We ran r2SCAN+rVV10 on wz-GaN with a cation-site Sc concentration of 58.3% (0 GPa, one Sc$_{28}$Ga$_{20}$N$_{48}$ quasirandom supercell, spatially uniform +P to −P switching through P6_3/mmc) (remark: this method missed its lab check; real films switch at far lower fields) and found that its intrinsic coercive field from max. dE/dP along the path, forward switching is 4.7 MV/cm and its intrinsic switching field from the maximum slope of the energy path, backward is 4.3 MV/cm.
We ran LDA on polar orthorhombic (Pca21) HfO2 with Mn on 3.12% of the cation sites and compensating vacancies on 1.56% of the O sites (stress-free, one quasi-random Hf31MnO63 cell, uniform polarization reversal through the tetragonal structure) (remark: the same calculation in r2SCAN+rVV10 missed its lab check; real films switch at far lower fields) and found that its intrinsic coercive field from max. dE/dP along the path, forward switching is 15.6 MV/cm and its intrinsic switching field from the maximum slope of the energy path, backward is 13.9 MV/cm.
We ran r2SCAN+rVV10 on Pca2_1 HfO$_2$:(Al,Sc) with 6.25% Al and 6.25% Sc on the cation sublattice and 3.12% charge-compensating V_O on the O sublattice (σ = 0, Hf$_{28}$Al$_2$Sc$_2$O$_{62}$ SQS (one configuration), homogeneous P reversal through P4_2/nmc) (remark: this method missed its lab check; the tetragonal structure is distorted; real films switch at far lower fields) and found that its intrinsic coercive field from max. dE/dP along the path, forward switching is 11.7 MV/cm and its intrinsic switching field from the maximum slope of the energy path, backward is 31.7 MV/cm.
We ran r2SCAN+rVV10 on Si-alloyed polar Pca2₁ HfO$_2$ with Si on 6.25% of cation sites (-3% biaxially strained (001) film, disorder represented by a single Hf$_{30}$Si$_2$O$_{64}$ SQS, concerted polarization flip, polar and spacer layers exchanging roles) (remark: this method missed its lab check; real films switch at far lower fields) and found that its intrinsic coercive field from max. dE/dP along the path, forward switching is 19.6 MV/cm and its intrinsic switching field from the maximum slope of the energy path, backward is 19.5 MV/cm.
We ran r2SCAN on cation-codoped polar orthorhombic HfO$_2$ containing Y (12.5% of cation sites) and Ta (12.5% of cation sites) (unstressed, a single quasi-random Hf$_{24}$Y$_4$Ta$_4$O$_{64}$ supercell, uniform P reversal in which polar and spacer layers trade places) (remark: the same calculation in r2SCAN+rVV10 missed its lab check; another path to the same state is lower; real films switch at far lower fields) and found that its intrinsic coercive field from max. dE/dP along the path, forward switching is 10.9 MV/cm and its intrinsic switching field from the maximum slope of the energy path, backward is 19.0 MV/cm.
We ran PBEsol on polar orthorhombic (Pca21) HfO2 with Mg on 3.12% of the cation sites and compensating vacancies on 1.56% of the O sites ((111) film at 0% biaxial strain, one quasi-random Hf31MgO63 cell, uniform polarization reversal with the polar and spacer layers swapping roles) (remark: the same calculation in r2SCAN+rVV10 missed its lab check; another path to the same state is lower; real films switch at far lower fields) and found that its intrinsic coercive field from max. dE/dP along the path, forward switching is 15.0 MV/cm and its intrinsic switching field from the maximum slope of the energy path, backward is 11.8 MV/cm.
We ran LDA on the polar Pca2₁ phase of Hf$_{0.5}$Zr$_{0.5}$O$_2$ with 6.25 cat.% Y and compensating vacancies on 1.56% of O sites (0% biaxially strained (001) film, disorder represented by a single Hf$_{15}$Zr$_{15}$Y$_2$O$_{63}$ SQS, concerted polarization flip, polar and spacer layers exchanging roles) (remark: the same calculation in r2SCAN+rVV10 missed its lab check; real films switch at far lower fields) and found that its intrinsic coercive field from max. dE/dP along the path, forward switching is 9.9 MV/cm and its intrinsic switching field from the maximum slope of the energy path, backward is 7.4 MV/cm.
We ran r2SCAN+rVV10 on polar orthorhombic (Pca21) Hf0.25Zr0.75O2 with Ce on 6.25% of the cation sites (stress-free, one quasi-random Zr23Hf7Ce2O64 cell, uniform polarization reversal with the polar and spacer layers swapping roles) (remark: this method missed its lab check; another path to the same state is lower; real films switch at far lower fields) and found that its intrinsic coercive field from max. dE/dP along the path, forward switching is 15.7 MV/cm and its intrinsic switching field from the maximum slope of the energy path, backward is 16.0 MV/cm.
We ran LDA on polar orthorhombic (Pca21) HfO2 with Ba on 3.12% of the cation sites and compensating vacancies on 1.56% of the O sites ((001) film at -3% biaxial strain, one quasi-random Hf31BaO63 cell, uniform polarization reversal with oxygen crossing the cation planes, through Pbcm) (remark: the same calculation in r2SCAN+rVV10 missed its lab check; real films switch at far lower fields) and found that its intrinsic coercive field from max. dE/dP along the path, forward switching is 24.4 MV/cm and its intrinsic switching field from the maximum slope of the energy path, backward is 20.2 MV/cm.
When the polar Pca2₁ phase of ZrO$_2$ with 3.12 cat.% Ca and compensating vacancies on 1.56% of O sites (-1% biaxially strained (111) film, disorder represented by a single Zr$_{31}$CaO$_{63}$ SQS, concerted polarization flip, polar and spacer layers exchanging roles) is calculated with r2SCAN+rVV10 (remark: this method missed its lab check; real films switch at far lower fields), the intrinsic coercive field from max. dE/dP along the path, forward switching is 7.9 MV/cm and the intrinsic switching field from the maximum slope of the energy path, backward is 6.4 MV/cm.
We ran r2SCAN+rVV10 on polar orthorhombic (Pca21) HfO2 with In on 3.12% of the cation sites and Ta on 3.12% of the cation sites (stress-free, one quasi-random Hf30InTaO64 cell, uniform polarization reversal with oxygen crossing the cation planes, through Pbcm) (remark: this method missed its lab check; real films switch at far lower fields) and found that its intrinsic coercive field from max. dE/dP along the path, forward switching is 17.7 MV/cm and its intrinsic switching field from the maximum slope of the energy path, backward is 17.9 MV/cm.
We ran LDA on wurtzite GaN with Mg on 12.5% of the cation sites and Ti on 12.5% of the cation sites (stress-free, one quasi-random Ga36Mg6Ti6N48 cell, uniform polarization reversal through the layered hexagonal structure) (remark: the same calculation in r2SCAN+rVV10 missed its lab check; real films switch at far lower fields) and found that its intrinsic coercive field from max. dE/dP along the path, forward switching is 26.1 MV/cm and its intrinsic switching field from the maximum slope of the energy path, backward is 27.3 MV/cm.
When wurtzite GaN with Mg on 33.3% of the cation sites and Ta on 16.7% of the cation sites (stress-free, one quasi-random Ga24Mg16Ta8N48 cell, uniform polarization reversal through the layered hexagonal structure) is calculated with r2SCAN+rVV10 (remark: this method missed its lab check; real films switch at far lower fields), the intrinsic coercive field from max. dE/dP along the path, forward switching is 11.9 MV/cm and the intrinsic switching field from the maximum slope of the energy path, backward is 14.4 MV/cm.
When wz-GaN with a cation-site Y concentration of 8.33% ((0001) film, -1% biaxial strain, Ga$_{44}$Y$_4$N$_{48}$ SQS cell, homogeneous polarization switching via the h-BN-like structure) is calculated with r2SCAN+rVV10 (remark: this method missed its lab check; real films switch at far lower fields), the intrinsic coercive field from max. dE/dP along the path, forward switching is 44.8 MV/cm and the intrinsic switching field from the maximum slope of the energy path, backward is 44.8 MV/cm.
When wurtzite GaN with B on 16.7% of the cation sites (stress-free, one quasi-random Ga40B8N48 cell, uniform polarization reversal through the layered hexagonal structure) is calculated with PBEsol (remark: the same calculation in r2SCAN+rVV10 missed its lab check; real films switch at far lower fields), the intrinsic coercive field from max. dE/dP along the path, forward switching is 36.3 MV/cm and the intrinsic switching field from the maximum slope of the energy path, backward is 35.4 MV/cm.
We ran LDA on wz-Al$_{0.75}$Sc$_{0.25}$N with a cation-site In concentration of 4.17% (0 GPa, one Al$_{34}$Sc$_{12}$In$_2$N$_{48}$ quasirandom supercell, spatially uniform +P to −P switching through P6_3/mmc) (remark: the same calculation in r2SCAN+rVV10 missed its lab check; real films switch at far lower fields) and found that its intrinsic coercive field from max. dE/dP along the path, forward switching is 15.4 MV/cm and its intrinsic switching field from the maximum slope of the energy path, backward is 14.6 MV/cm.
We ran PBEsol on the polar Pca2₁ phase of ZrO$_2$ with 3.12 cat.% Mg and compensating vacancies on 1.56% of O sites ((111) thin film, in-plane biaxial strain -1%, one Zr$_{31}$MgO$_{63}$ quasirandom supercell, homogeneous ferroelectric switching with the path passing through the tetragonal polymorph) (remark: the same calculation in r2SCAN+rVV10 missed its lab check; real films switch at far lower fields) and found that its intrinsic coercive field from max. dE/dP along the path, forward switching is 8.6 MV/cm and its intrinsic switching field from the maximum slope of the energy path, backward is 6.8 MV/cm.
When polar orthorhombic (Pca21) HfO2 ((001) film at -1% biaxial strain, uniform polarization reversal through the tetragonal structure) is calculated with LDA (remark: the same calculation in r2SCAN+rVV10 missed its lab check; real films switch at far lower fields), the intrinsic coercive field from max. dE/dP along the path, forward switching is 19.7 MV/cm and the intrinsic switching field from the maximum slope of the energy path, backward is 19.7 MV/cm.
When Ge-alloyed polar Pca2₁ ZrO$_2$ with Ge on 3.12% of cation sites (σ = 0, Zr$_{31}$GeO$_{64}$ SQS (one configuration), homogeneous P reversal through P4_2/nmc) is calculated with LDA (remark: the same calculation in r2SCAN+rVV10 missed its lab check; real films switch at far lower fields), the intrinsic coercive field from max. dE/dP along the path, forward switching is 10.1 MV/cm and the intrinsic switching field from the maximum slope of the energy path, backward is 10.0 MV/cm.
When wz-Ga$_{0.75}$Sc$_{0.25}$N with a cation-site La concentration of 16.7% (0 GPa, one Ga$_{28}$Sc$_{12}$La$_8$N$_{48}$ quasirandom supercell, spatially uniform +P to −P switching through P6_3/mmc) is calculated with r2SCAN+rVV10 (remark: this method missed its lab check; real films switch at far lower fields), the intrinsic coercive field from max. dE/dP along the path, forward switching is 19.9 MV/cm and the intrinsic switching field from the maximum slope of the energy path, backward is 22.2 MV/cm.
When O-deficient orthorhombic Pca2_1 ZrO$_2$ with uncompensated vacancies on 1.56% of the O sites (uniform switching with interconversion of polar and spacer layers, Zr$_{32}$O$_{63}$ supercell, no external stress) is calculated with r2SCAN (remark: the same calculation in r2SCAN+rVV10 missed its lab check; real films switch at far lower fields), the intrinsic coercive field from max. dE/dP along the path, forward switching is 10.6 MV/cm and the intrinsic switching field from the maximum slope of the energy path, backward is 8.2 MV/cm.
We ran LDA on w-AlN:La with La at 16.7% of cation sites, filling adjacent (0001) cation layers successively (zero stress, Al$_{40}$La$_8$N$_{48}$ supercell, homogeneous polarization switching via the layered hexagonal phase) (remark: the same calculation in r2SCAN+rVV10 missed its lab check; real films switch at far lower fields) and found that its intrinsic coercive field from max. dE/dP along the path, forward switching is 32.3 MV/cm and its intrinsic switching field from the maximum slope of the energy path, backward is 32.2 MV/cm.
We ran LDA on polar orthorhombic (Pca21) Hf0.5Zr0.5O2 with Nd on 12.5% of the cation sites and compensating vacancies on 3.12% of the O sites (stress-free, one quasi-random Hf14Zr14Nd4O62 cell, uniform polarization reversal with oxygen crossing the cation planes, through Pbcm) (remark: the same calculation in r2SCAN+rVV10 missed its lab check; real films switch at far lower fields) and found that its intrinsic coercive field from max. dE/dP along the path, forward switching is 19.8 MV/cm and its intrinsic switching field from the maximum slope of the energy path, backward is 30.0 MV/cm.
When the polar Pca2₁ phase of HfO$_2$ with 3.12 cat.% Sr and compensating vacancies on 1.56% of O sites (+3% biaxially strained (001) film, disorder represented by a single Hf$_{31}$SrO$_{63}$ SQS, concerted polarization flip, polar and spacer layers exchanging roles) is calculated with r2SCAN+rVV10 (remark: this method missed its lab check; the path passes a structure below both polar states; real films switch at far lower fields), the intrinsic coercive field from max. dE/dP along the path, forward switching is 25.4 MV/cm and the intrinsic switching field from the maximum slope of the energy path, backward is 21.1 MV/cm.
We ran PBEsol on polar orthorhombic (Pca21) Hf0.5Zr0.5O2 with Ta on 6.25% of the cation sites and N on 3.12% of the anion sites (stress-free, one quasi-random Hf15Zr15Ta2O62N2 cell, uniform polarization reversal with the polar and spacer layers swapping roles) (remark: the same calculation in r2SCAN+rVV10 missed its lab check; another path to the same state is lower; real films switch at far lower fields) and found that its intrinsic coercive field from max. dE/dP along the path, forward switching is 15.1 MV/cm and its intrinsic switching field from the maximum slope of the energy path, backward is 13.6 MV/cm.
We ran PBEsol on the polar Pca2₁ phase of Hf$_{0.5}$Zr$_{0.5}$O$_2$ with 3.12 cat.% Ca and compensating vacancies on 1.56% of O sites ((001) film, +2% biaxial strain, Zr$_{16}$Hf$_{15}$CaO$_{63}$ SQS cell, homogeneous polarization switching via Pbcm with O crossing the cation planes) (remark: the same calculation in r2SCAN+rVV10 missed its lab check; real films switch at far lower fields) and found that its intrinsic coercive field from max. dE/dP along the path, forward switching is 16.4 MV/cm and its intrinsic switching field from the maximum slope of the energy path, backward is 16.4 MV/cm.
We ran LDA on wz-Al$_{0.75}$Sc$_{0.25}$N with a cation-site Y concentration of 8.33% ((0001) film, -2% biaxial strain, Al$_{32}$Sc$_{12}$Y$_4$N$_{48}$ SQS cell, homogeneous polarization switching via the h-BN-like structure) (remark: the same calculation in r2SCAN+rVV10 missed its lab check; real films switch at far lower fields) and found that its intrinsic coercive field from max. dE/dP along the path, forward switching is 31.6 MV/cm and its intrinsic switching field from the maximum slope of the energy path, backward is 30.4 MV/cm.
We ran r2SCAN+rVV10 on polar orthorhombic (Pca21) Hf0.5Zr0.5O2 with Ga on 6.25% of the cation sites and compensating vacancies on 1.56% of the O sites ((001) film at +1% biaxial strain, one quasi-random Hf15Zr15Ga2O63 cell, uniform polarization reversal with oxygen crossing the cation planes, through Pbcm) (remark: this method missed its lab check; real films switch at far lower fields) and found that its intrinsic coercive field from max. dE/dP along the path, forward switching is 16.9 MV/cm and its intrinsic switching field from the maximum slope of the energy path, backward is 15.2 MV/cm.
When polar orthorhombic Hf$_{0.5}$Zr$_{0.5}$O$_2$ (space group Pca2₁) ((001) thin film, in-plane biaxial strain +1%, one Hf$_{16}$Zr$_{16}$O$_{64}$ quasirandom supercell, homogeneous ferroelectric switching with the path passing through the tetragonal polymorph) is calculated with r2SCAN+rVV10 (remark: this method missed its lab check; real films switch at far lower fields), the intrinsic coercive field from max. dE/dP along the path, forward switching is 13.9 MV/cm and the intrinsic switching field from the maximum slope of the energy path, backward is 13.8 MV/cm.
We ran r2SCAN+rVV10 on the polar Pca2₁ phase of ZrO$_2$ with 3.12 cat.% Ba and compensating vacancies on 1.56% of O sites (+1% biaxially strained (001) film, disorder represented by a single Zr$_{31}$BaO$_{63}$ SQS, concerted polarization flip, polar and spacer layers exchanging roles) (remark: this method missed its lab check; real films switch at far lower fields) and found that its intrinsic coercive field from max. dE/dP along the path, forward switching is 12.3 MV/cm and its intrinsic switching field from the maximum slope of the energy path, backward is 8.5 MV/cm.
When cation-codoped polar orthorhombic HfO$_2$ containing Sc (3.12% of cation sites) and Ta (3.12% of cation sites) (σ = 0, Hf$_{30}$ScTaO$_{64}$ SQS (one configuration), homogeneous P reversal through P4_2/nmc) is calculated with r2SCAN+rVV10 (remark: this method missed its lab check; real films switch at far lower fields), the intrinsic coercive field from max. dE/dP along the path, forward switching is 18.6 MV/cm and the intrinsic switching field from the maximum slope of the energy path, backward is 19.9 MV/cm.
When polar orthorhombic (Pca21) ZrO2 with Lu on 3.12% of the cation sites and Nb on 3.12% of the cation sites (stress-free, one quasi-random Zr30LuNbO64 cell, uniform polarization reversal through the tetragonal structure) is calculated with PBEsol (remark: the same calculation in r2SCAN+rVV10 missed its lab check; real films switch at far lower fields), the intrinsic coercive field from max. dE/dP along the path, forward switching is 10.4 MV/cm and the intrinsic switching field from the maximum slope of the energy path, backward is 10.4 MV/cm.